DFT results

crystal  symmetry  system  theory  CH₃ adsorption energy at an anion site [eV]
(001)-oriented Mg₃Co₃(AsO₄)₄ surface  P-1  on: anion  r2SCAN+U  1.16
Ni2V4O9  Cc  (010) surface, on: anion  r2SCAN+U  0.30